Calculated properties

DFT-r2SCAN gives Sc5Ir4Ga (No. 65) (species: O2) an energy liberated on incorporation of O2 of 12.07 eV per molecule and a first-step O2 uptake by mass of 1.4 %.
r2SCAN+rVV10 gives KBa2BiI2 (No. 164) (species: O2) an energy liberated on incorporation of O2 of 8.66 eV per molecule and a first-step O2 uptake by mass of 0.6 %.
DFT-r2SCAN predicts that La3ThRu6Os2 (No. 166) (species: O2) has an energy liberated on incorporation of O2 of 11.64 eV per molecule and a first-step O2 uptake by mass of 2.9 %.
DFT-r2SCAN predicts that Sc15Hf6Hg4Cd2B36 (C2/m) (species: O2) has an energy liberated on incorporation of O2 of 11.41 eV per molecule and a first-step O2 uptake by mass of 1.6 %.
DFT-r2SCAN gives Pr3Nd2Pt2Bi (No. 121) (species: O2) an energy liberated on incorporation of O2 of 11.81 eV per molecule and a first-step O2 uptake by mass of 1.3 %.
DFT-r2SCAN predicts that LaRuSi2 (No. 63) (species: O2) has an energy liberated on incorporation of O2 of 9.98 eV per molecule and a first-step O2 uptake by mass of 6.8 %.
DFT-r2SCAN predicts that Zr3WRe5 (No. 148) (species: O2) has an energy liberated on incorporation of O2 of 10.70 eV per molecule and a first-step O2 uptake by mass of 1.2 %.